DFT results

crystal; case; method; remark; result
clean amorphous HfO2 surface; etch step Br2(g) → Br (on 1 Hf and 1 O) + Br (on 1 Hf) (Br2 breaking its Br-Br bond), 1.19 nm² slab cell; HSE06-D3(BJ)//r2SCAN+rVV10; "not checked against measurements; a lower path may exist; one patch of a glass that a learned potential made"; "energy barrier from the start of the reaction path 0.07 eV; E_TS − E_separated reactants -0.99 eV; backward reaction barrier 0.25 eV; largest cumulative energy rise between any state and a later one on the reaction pathway 0.07 eV"
fluorite CaF2; complex of the fluorine self-interstitial and fluorine-site oxygen, charge -1, C3v symmetry, local vibrational mode: the 3rd highest of 3, mostly of atoms other than the defect's O and F; PBEsol at r2SCAN's lattice; may lie within the host's longitudinal optical band; mode frequency (harmonic) 433 cm-1